PBEsol gives cubic TiS2 (+6.75% shear deformation between [110] and [001]) an E(ε) − E(0) of 10.57 meV atom⁻¹ and a shear stress τ of 2.682 GPa. PET-OMat-S (machine-learned potential) predicts that ScSnIO6 in P312 (+2.4% biaxial strain in the (0001) plane) has an E(ε) − E(0) of 11.58 meV atom⁻¹ and a mean in-plane stress (negative in compression) of 5.181 GPa. MS-PBEl gives Ca2SSe in R-3m (uniaxial strain ∥ [0001]: -1.5%) an E(ε) − E(0) of 1.381 meV atom⁻¹ and a σ_uniaxial (tensile > 0) of -1.179 GPa. MACE-MPA-0 (machine-learned potential) gives SrCaCdAsSb in Cmc21 (+2% uniaxial strain along [100]) an E(ε) − E(0) of 2.158 meV atom⁻¹ and a σ_uniaxial (tensile > 0) of 1.162 GPa.